First-principles data

ScSnO2F (space group P4mm, No. 99) by r²SCAN -> bulk modulus B 55 GPa